First-principles data

SrMnGe (space group P4/nmm) by TASK → total magnetic moment per atom 1.2 μ_B/atom
Ga6AlP5As2 (space group R3m) by PET-OMat-S (machine-learned potential) (remark: without LO-TO splitting) → ω_max(Γ) 433 cm^-1
Ti4Ni3PtGe4 (space group P-43m) by DFT-LDA → V/N 15 Å³ per atom
LaCu3Si (space group P4mm) by MACE-MPA-0 (machine-learned potential) → heat of formation -0.4 eV/atom
CdPb3Sn2Se6 (space group Pm), at 3 GPa by PET-OMat-S (machine-learned potential) (remark: without LO-TO splitting) → ω_max(Γ) 162 cm^-1
Ti4N (space group Cmmm) by r2SCAN meta-GGA → density of states within about 0.2 eV of the Fermi energy 0.581 states/eV per atom
zinc-blende magnesium sulfide by PET-OMAD-S (machine-learned potential) → bulk modulus K 56 GPa; vs measured: MgS (Fm-3m): bulk modulus = 78.9 GPa
PbGe3 (space group R3m) by HISS → computed band gap Eg 0.0 eV